Simulation summary

Formula	Space group	Case	Theory	(0001) out-of-plane strain [%]
PdNi2Ge4	R-3m	+4.5% biaxial strain in the (0001) plane	r2SCAN meta-GGA	-2.446
MoN2	P-6m2	-2% biaxial strain in the (0001) plane	r2SCAN meta-GGA	0.788
Al3Ga2P3As2	R3m	+0.5% biaxial strain in the (0001) plane	r2SCAN meta-GGA	-0.232
Zn2CdBeS4	R3m	+1.5% biaxial strain in the (0001) plane	r2SCAN meta-GGA	-0.884
Ba3Lu4O9	R32	+2% biaxial strain in the (0001) plane	r2SCAN meta-GGA	-0.935
NaCaLuH6	P-6	-0.5% biaxial strain in the (0001) plane	r2SCAN meta-GGA	0.161
SrAl2C2	P-3m1	+1.6% biaxial strain in the (0001) plane	r2SCAN meta-GGA	-0.559
Ga3Co4Mn	R-3m	-2.4% biaxial strain in the (0001) plane	r2SCAN meta-GGA	1.602